| Formula | Symmetry | Method | Interband imaginary permittivity ε″ at 3 eV | Interband imaginary permittivity ε″ at 5 eV |
|---|---|---|---|---|
| TiVW6 | P4/mmm | r2SCAN | 18 | 22 |